1. HfZr2NbN (P4/mmm): r2SCAN meta-GGA calculated E_g 0.00 eV
2. YCrTeO6 (P-31c): HSE06 hybrid DFT calculated E_g 4.52 eV